First-principles data

Calculations on AuRb2H (R-3m) with r²SCAN (remark: doubtful) yield a mean electron mass of 0.38 m_e.
With r2SCAN+D3(BJ)-ATM, we obtain for AlCd2AgTe4 (I-42m) a mean electron mass of 0.12 m_e.
With r2SCAN+D3(BJ), we obtain for Ag2HfBr2Cl4 (C2/m) (remark: doubtful) a mean electron mass of 0.99 m_e.
With DFT-LDA, we obtain for Zn3HgS3Se (P3m1) a mean electron mass of 0.10 m_e.
With rVV10, we obtain for PtZrHfS6 (P3m1) a mean electron mass of 0.65 m_e.
With MS1, we obtain for NaGeP (R3m) a mean electron mass of 0.29 m_e.
With r²SCAN, we obtain for CsBeAs (P4/nmm) (remark: doubtful: two programs disagree under PBEsol) a mean electron mass of 0.44 m_e.
With optPBE-vdW, we obtain for Pb7S3Se4 (R3m) (remark: doubtful) a mean electron mass of 0.13 m_e.
Calculations on La4Ge2Br3Cl (Cm) with HSE06+D3(BJ) (remark: doubtful) yield a mean electron mass of 0.33 m_e.
Calculations on Sc2S2Se (Immm) with TASK yield a mean electron mass of 0.57 m_e.
With r²SCAN, we obtain for MgZn4Te5 (I-4m2) a mean electron mass of 0.13 m_e.
Calculations on Sn4PN7 (R3) with GGA-PBEsol yield a mean electron mass of 0.39 m_e.
With r²SCAN, we obtain for Cs2Ge2BrCl5 (Cm) a mean electron mass of 0.87 m_e.
With r2SCAN+D3(BJ), we obtain for YCuSe2 (P2/m) a mean electron mass of 0.35 m_e.
Calculations on AlZnPSe (R3m) with LMBJ yield a mean electron mass of 0.41 m_e.
With r2SCAN+D3(BJ), we obtain for B2NP (Pmc21) (remark: doubtful) a mean electron mass of 0.43 m_e.
Calculations on La2CdSiO6 (R-3) with EV93 yield a mean electron mass of 0.98 m_e.
Calculations on BeCd3Se4 (I-42m) with LAK yield a mean electron mass of 0.16 m_e.
Calculations on NbLiSO6 (R3) with r²SCAN yield a mean electron mass of 0.91 m_e.
With vdW-DF-cx, we obtain for CdZnBe2Te4 (Pm) a mean electron mass of 0.38 m_e.
With r2SCAN-L, we obtain for AlAg2BSe4 (I-4) a mean electron mass of 0.16 m_e.
With mBJ, we obtain for Li2GeS3 (Imm2) a mean electron mass of 0.53 m_e.
Calculations on Ag2CdTiTe4 (I-42m) with r²SCAN (remark: doubtful) yield a mean electron mass of 0.87 m_e.
With r²SCAN, we obtain for ZnCd2Mg2Se5 (Imm2) a mean electron mass of 0.16 m_e.